Simulation summary

r²SCAN+SOC predicts that BaGe (Cmcm) (r2SCAN structure, axes c < a < b) has a ρ₀λ product along a (constant mean free path approximation) of 74.6 ×10⁻¹⁶ Ω m², a (ρ₀λ)_b, constant mean free path of 233 ×10⁻¹⁶ Ω m², a product of bulk resistivity and electron mean free path for current along c, with constant mean free path of 43.2 ×10⁻¹⁶ Ω m² and a constant-mean-free-path ρλ (harmonic mean over the three principal axes) of 73.5 ×10⁻¹⁶ Ω m².
r2SCAN gives niobium nickel silicide (Nb<sub>4</sub>NiSi) (P4/mcc) (r2SCAN-relaxed structure) a ρ₀λ product along a (constant mean free path approximation) of 21.9 ×10⁻¹⁶ Ω m², a product of bulk resistivity and electron mean free path for current along c, with constant mean free path of 10.4 ×10⁻¹⁶ Ω m² and a constant-mean-free-path ρλ (harmonic mean over the three principal axes) of 16.0 ×10⁻¹⁶ Ω m².
HSE06 gives L12 Rh<sub>3</sub>V (remark: not checked against measurements; this method has a lower state, which isn't used) a ρ₀λ product (constant mean free path approximation) of 10.2 ×10⁻¹⁶ Ω m².
r2SCAN gives TaPt<sub>3</sub> intermetallic (Pmmn) (DFT-r2SCAN optimised structure, a<sub>0</sub> < c<sub>0</sub> < b<sub>0</sub>) a ρ₀λ product along a (constant mean free path approximation) of 12.9 ×10⁻¹⁶ Ω m², a (ρ₀λ)_b, constant mean free path of 12.8 ×10⁻¹⁶ Ω m², a product of bulk resistivity and electron mean free path for current along c, with constant mean free path of 29.7 ×10⁻¹⁶ Ω m² and a constant-mean-free-path ρλ (harmonic mean over the three principal axes) of 15.9 ×10⁻¹⁶ Ω m².
r²SCAN+SOC predicts that Pd5AgP (P4/mmm) (remark: not checked against measurements) has a ρ₀λ product along a (constant mean free path approximation) of 13.3 ×10⁻¹⁶ Ω m², a product of bulk resistivity and electron mean free path for current along c, with constant mean free path of 13.1 ×10⁻¹⁶ Ω m² and a directionally averaged resistivity–mean free path product, constant-λ approximation of 13.2 ×10⁻¹⁶ Ω m².
LAK predicts that α-NiAs<sub>2</sub> (r2SCAN-optimized geometry with lattice parameters a < b < c) has a ρ₀λ product along a (constant mean free path approximation) of 82.0 ×10⁻¹⁶ Ω m², a (ρ₀λ)_b, constant mean free path of 72.6 ×10⁻¹⁶ Ω m², a product of bulk resistivity and electron mean free path for current along c, with constant mean free path of 59.2 ×10⁻¹⁶ Ω m² and a constant-mean-free-path ρλ (harmonic mean over the three principal axes) of 70.0 ×10⁻¹⁶ Ω m².
RPBE gives lutetium silicide (LuSi) (Cmcm) (remark: not checked against measurements) a ρ₀λ product along a (constant mean free path approximation) of 45.2 ×10⁻¹⁶ Ω m², a (ρ₀λ)_b, constant mean free path of 31.2 ×10⁻¹⁶ Ω m², a product of bulk resistivity and electron mean free path for current along c, with constant mean free path of 7.62 ×10⁻¹⁶ Ω m² and a directionally averaged resistivity–mean free path product, constant-λ approximation of 16.2 ×10⁻¹⁶ Ω m².
HSE06 predicts that HfBe2 (P6/mmm) (r2SCAN structure) (remark: the lattice has imaginary phonons at 295 K in one or more functionals) has a ρ₀λ product along a (constant mean free path approximation) of 10.3 ×10⁻¹⁶ Ω m², a product of bulk resistivity and electron mean free path for current along c, with constant mean free path of 7.40 ×10⁻¹⁶ Ω m² and a constant-mean-free-path ρλ (harmonic mean over the three principal axes) of 9.09 ×10⁻¹⁶ Ω m².
PBEsol predicts that Sr<sub>2</sub>Pt<sub>2</sub>In intermetallic (C2/c) (structure optimized with r2SCAN, axes chosen so that a > c > b) has a constant-mean-free-path ρλ (harmonic mean over the three principal axes) of 33.9 ×10⁻¹⁶ Ω m².
PBEsol predicts that strontium calcium indium germanide (SrCa<sub>2</sub>In<sub>2</sub>Ge) (Cmcm) (r2SCAN-optimized geometry with lattice parameters a < b < c) has a ρ₀λ product along a (constant mean free path approximation) of 14.9 ×10⁻¹⁶ Ω m², a (ρ₀λ)_b, constant mean free path of 78.3 ×10⁻¹⁶ Ω m², a product of bulk resistivity and electron mean free path for current along c, with constant mean free path of 91.4 ×10⁻¹⁶ Ω m² and a constant-mean-free-path ρλ (harmonic mean over the three principal axes) of 33.0 ×10⁻¹⁶ Ω m².
r²SCAN+SOC gives niobium sulfide (NbS) (P-6m2) (r2SCAN-relaxed structure) a ρ₀λ product along a (constant mean free path approximation) of 9.74 ×10⁻¹⁶ Ω m², a product of bulk resistivity and electron mean free path for current along c, with constant mean free path of 6.31 ×10⁻¹⁶ Ω m² and a constant-mean-free-path ρλ (harmonic mean over the three principal axes) of 8.25 ×10⁻¹⁶ Ω m².
RPBE predicts that Mg<sub>2</sub>Rh intermetallic (I4/mmm) (remark: not checked against measurements) has a ρ₀λ product along a (constant mean free path approximation) of 15.0 ×10⁻¹⁶ Ω m², a product of bulk resistivity and electron mean free path for current along c, with constant mean free path of 11.2 ×10⁻¹⁶ Ω m² and a directionally averaged resistivity–mean free path product, constant-λ approximation of 13.5 ×10⁻¹⁶ Ω m².
HSE06 predicts that La<sub>3</sub>Sn<sub>5</sub> intermetallic (Cmcm) (DFT-r2SCAN optimised structure, b<sub>0</sub> < a<sub>0</sub> < c<sub>0</sub>) has a ρ₀λ product along a (constant mean free path approximation) of 31.2 ×10⁻¹⁶ Ω m², a (ρ₀λ)_b, constant mean free path of 31.8 ×10⁻¹⁶ Ω m², a product of bulk resistivity and electron mean free path for current along c, with constant mean free path of 22.5 ×10⁻¹⁶ Ω m² and a constant-mean-free-path ρλ (harmonic mean over the three principal axes) of 27.8 ×10⁻¹⁶ Ω m².
HSE06 predicts that Ca2Pd2Ga (C2/c) (r2SCAN structure, axes b < c < a) has a constant-mean-free-path ρλ (harmonic mean over the three principal axes) of 33.8 ×10⁻¹⁶ Ω m².
HSE06 gives TaNiP (Pnma) (r2SCAN structure, axes b < a < c) a ρ₀λ product along a (constant mean free path approximation) of 46.5 ×10⁻¹⁶ Ω m², a (ρ₀λ)_b, constant mean free path of 46.7 ×10⁻¹⁶ Ω m², a product of bulk resistivity and electron mean free path for current along c, with constant mean free path of 45.8 ×10⁻¹⁶ Ω m² and a constant-mean-free-path ρλ (harmonic mean over the three principal axes) of 46.3 ×10⁻¹⁶ Ω m².
RPBE predicts that hexagonal MoP (remark: not checked against measurements) has a ρ₀λ product along a (constant mean free path approximation) of 12.9 ×10⁻¹⁶ Ω m², a product of bulk resistivity and electron mean free path for current along c, with constant mean free path of 9.16 ×10⁻¹⁶ Ω m² and a directionally averaged resistivity–mean free path product, constant-λ approximation of 11.3 ×10⁻¹⁶ Ω m².
TASK predicts that B2 RhMg (remark: not checked against measurements) has a ρ₀λ product (constant mean free path approximation) of 7.72 ×10⁻¹⁶ Ω m².
r²SCAN+SOC gives calcium rhodium germanide (CaRh<sub>2</sub>Ge<sub>2</sub>) (I4/mmm) (r2SCAN-relaxed structure) a ρ₀λ product along a (constant mean free path approximation) of 21.6 ×10⁻¹⁶ Ω m², a product of bulk resistivity and electron mean free path for current along c, with constant mean free path of 14.4 ×10⁻¹⁶ Ω m² and a constant-mean-free-path ρλ (harmonic mean over the three principal axes) of 18.5 ×10⁻¹⁶ Ω m².
PBEsol predicts that yttrium rhodium silicide (YRhSi) (Pnma) (DFT-r2SCAN optimised structure, b<sub>0</sub> < a<sub>0</sub> < c<sub>0</sub>) has a ρ₀λ product along a (constant mean free path approximation) of 26.6 ×10⁻¹⁶ Ω m², a (ρ₀λ)_b, constant mean free path of 15.3 ×10⁻¹⁶ Ω m², a product of bulk resistivity and electron mean free path for current along c, with constant mean free path of 26.9 ×10⁻¹⁶ Ω m² and a constant-mean-free-path ρλ (harmonic mean over the three principal axes) of 21.4 ×10⁻¹⁶ Ω m².
r²SCAN+SOC gives YB12 (Fm-3m) (r2SCAN structure) a ρ₀λ product (constant mean free path approximation) of 18.6 ×10⁻¹⁶ Ω m².
r2SCAN predicts that HfSn intermetallic (P2<sub>1</sub>3) (r2SCAN-relaxed structure) (remark: the lattice has imaginary phonons at 295 K in one or more functionals) has a ρ₀λ product (constant mean free path approximation) of 15.6 ×10⁻¹⁶ Ω m².
HSE06 predicts that gamma-AlTi (P4/mmm) (remark: not checked against measurements) has a ρ₀λ product along a (constant mean free path approximation) of 8.85 ×10⁻¹⁶ Ω m², a product of bulk resistivity and electron mean free path for current along c, with constant mean free path of 11.7 ×10⁻¹⁶ Ω m² and a directionally averaged resistivity–mean free path product, constant-λ approximation of 9.64 ×10⁻¹⁶ Ω m².
HSE06 predicts that tetragonal Mo<sub>2</sub>B (I4/mcm) (r2SCAN-relaxed structure) (remark: the lattice has imaginary phonons at 295 K in one or more functionals) has a ρ₀λ product along a (constant mean free path approximation) of 9.66 ×10⁻¹⁶ Ω m², a product of bulk resistivity and electron mean free path for current along c, with constant mean free path of 7.33 ×10⁻¹⁶ Ω m² and a constant-mean-free-path ρλ (harmonic mean over the three principal axes) of 8.74 ×10⁻¹⁶ Ω m².
HSE06 predicts that SrZn<sub>11</sub> intermetallic (I4<sub>1</sub>/amd) (r2SCAN-relaxed structure) has a ρ₀λ product along a (constant mean free path approximation) of 23.1 ×10⁻¹⁶ Ω m², a product of bulk resistivity and electron mean free path for current along c, with constant mean free path of 27.1 ×10⁻¹⁶ Ω m² and a constant-mean-free-path ρλ (harmonic mean over the three principal axes) of 24.3 ×10⁻¹⁶ Ω m².